Simulation summary

1. rhombohedral ordered Ga0.5Al0.5P (space group R3m, rhombohedral), P = 3 GPa: GGA-PBEsol lattice constant a 3.816 Å, lattice constant c 18.69 Å, density 3.353 g/cm³, mean distance to the nearest neighbour 2.335 Å
2. orthorhombic titanium aluminide (space group Cmmm, orthorhombic): r2SCAN meta-GGA density 3.869 g/cm³, mean distance to the nearest neighbour 2.812 Å, lattice constant a 3.976 Å, lattice constant b 3.978 Å, lattice constant c 4.062 Å, mean distance from the Ti site to its 14 nearest neighbours 2.996 Å [observed: TiAl (P4/mmm): density = 3.9 g/cm³]
3. tetragonal Li2ZnOSe (space group P4/mmm, tetragonal), +2.4% [100] uniaxial strain: MACE-MPA-0 (machine-learned potential) lowest optical phonon at the zone centre (negative if imaginary) -100.9 cm⁻¹
4. hexagonal TaVMo2Se8 (space group P-6m2, hexagonal): PBE+D3(BJ) density of states within about 0.4 eV of the Fermi level 0.325 states/eV per atom, spin polarisation near the Fermi level -12.89 %, largest spin moment on one atom 0.834 μB
5. trigonal InGa5N6 (space group P3m1, trigonal), +1.5% biaxial strain parallel to (0001): r2SCAN meta-GGA strain normal to the (0001) plane -0.754 %
6. monoclinic PtPdNi2 (space group C2/m, monoclinic), +1% [100] uniaxial strain: BLYP density of states within about 0.2 eV of the Fermi level 1.595 states/eV per atom, mean Fermi velocity 2.358 10⁵ m/s, spin polarisation near the Fermi level -75.14 %, largest spin moment on one atom 0.826 μB, energy relative to the unstrained cell 1.018 meV/atom, uniaxial stress, positive in tension 2.073 GPa
7. orthorhombic ordered Ga0.5Al0.5As0.5Sb0.5 (space group Pmm2, orthorhombic): HSE06 hybrid DFT theoretical smallest direct gap 0.912 eV
8. PbPS3, sheet, on the lattice of SnPS3: GGA-PBE ionization potential 6.10 eV